Calculated properties

With RPBE//r2SCAN+rVV10, we obtain for the removal of one surface atom as NO(g) on initially bare NbN(100), after replacing 5.2 N per nm² by O (0.78 nm² cell) (remark: not checked against measurements; an upper bound; the slab may be too thin) a minimum removal energy over the sites sampled, any ligands coming from the surface of 7.31 eV.
With RPBE//r2SCAN+rVV10, we obtain for the removal of one surface atom as SnF4(g) on rutile SnO2 with 3.1 substitutions per nm² (2 F for one O) on its originally clean (110) facet (surface unit cell of 1.29 nm²) (remark: not checked against measurements; an upper bound; sensitive to the slab's thickness) a minimum removal energy over the sites sampled, any ligands coming from the surface of 3.30 eV.
Calculations on the removal of one surface atom as Ag(g) on initially clean Ag(111) after adsorption of 10.4 S atoms per nm² (surface unit cell of 0.86 nm²) with rev-vdW-DF2//r2SCAN+rVV10 (remark: not checked against measurements; a rebuilt layer, which a real surface needn't reach; an upper bound) yield a minimum removal energy over the sites sampled, any ligands coming from the surface of 2.92 eV.
With rev-vdW-DF2//r2SCAN+rVV10, we obtain for the removal of one surface atom as SiCl2(g) on Si(111) surface with every top-layer Si capped by one OH, after 5.2 OH per nm² are exchanged for Cl (surface unit cell of 1.15 nm²) (remark: not checked against measurements; an upper bound) a minimum removal energy over the sites sampled, any ligands coming from the surface of 5.14 eV.
With r2SCAN+rVV10, we obtain for the removal of one surface atom as RuBr4(g) on initially clean Ru(10-10) after adsorption of 4.4 Br atoms per nm² (surface unit cell of 0.92 nm²) (remark: not checked against measurements; an upper bound; r2SCAN+rVV10's magnetism here may be an artefact) a minimum removal energy over the sites sampled, any ligands coming from the surface of 11.75 eV.
With HSE06//r2SCAN+rVV10, we obtain for the removal of one surface atom as SiI4(g) on I-for-H exchanged 4H-SiC(000-1) (9.2 per nm²) starting from one H on every top C (surface unit cell of 0.98 nm²) (remark: not checked against measurements; an upper bound; on the hexagonally stacked one of this polytype's two terraces; this coverage is unstable against its neighbours, or a lower structure was missed) a minimum removal energy over the sites sampled, any ligands coming from the surface of -3.95 eV.
With rev-vdW-DF2//r2SCAN+rVV10, we obtain for the removal of one surface atom as InCl3(g) on Cl-covered In0.5Ga0.5As(110) at a coverage of 2.7 Cl atoms/nm², starting from the clean surface (surface unit cell of 1.46 nm²) (remark: not checked against measurements; a rebuilt layer, which a real surface needn't reach; an upper bound; the alloy is an ordered stand-in) a minimum removal energy over the sites sampled, any ligands coming from the surface of 2.70 eV.
Calculations on the removal of one surface atom as H2O(g) on initially bare tetragonal SrTiO3(001), TiO2-ended, after adsorbing 5.0 HCl per nm² (1.21 nm² cell) with RPBE//r2SCAN+rVV10 (remark: not checked against measurements; a rebuilt layer, which a real surface needn't reach; an upper bound) yield a minimum removal energy over the sites sampled, any ligands coming from the surface of 0.65 eV.
Calculations on the removal of one surface atom as H2O(g) on clean hexagonal La2O3(0001) after uptake of 1.7 HBr/nm² (surface unit cell of 1.20 nm²) with rev-vdW-DF2//r2SCAN+rVV10 (remark: not checked against measurements; an upper bound) yield a minimum removal energy over the sites sampled, any ligands coming from the surface of 1.39 eV.
With rev-vdW-DF2//r2SCAN+rVV10, we obtain for the removal of one surface atom as GeH(g) on H-terminated Ge(111) (one H per top Ge) with 14.4 O per nm² adsorbed (surface unit cell of 1.25 nm²) (remark: not checked against measurements; a rebuilt layer, which a real surface needn't reach; an upper bound) a minimum removal energy over the sites sampled, any ligands coming from the surface of 4.09 eV.
Calculations on the removal of one surface atom as CO2(g) on diamond(100)-(2×1), with one H on each dimer atom, after adsorbing 15.8 O per nm² (surface unit cell of 1.01 nm²) with r2SCAN+rVV10 (remark: not checked against measurements; an upper bound) yield a minimum removal energy over the sites sampled, any ligands coming from the surface of 2.85 eV.
Calculations on the removal of one surface atom as TaF(g) on initially unpassivated cubic TaN(100) with fluorine adsorbed to an areal density of 5.2 atoms/nm² (surface unit cell of 0.77 nm²) with rev-vdW-DF2//r2SCAN+rVV10 (remark: not checked against measurements; an upper bound; r2SCAN+rVV10's magnetism here may be an artefact; the starting surface has a lower form) yield a minimum removal energy over the sites sampled, any ligands coming from the surface of 7.96 eV.